First-principles data

compound; symmetry; system; functional; density of states within about 0.2 eV of the Fermi level [states/eV per atom]
IrIn2O6(0 0 1) surface; Pnnm, #58; 13.1 Å thick; r2SCAN+D3(BJ)-ATM; 0.516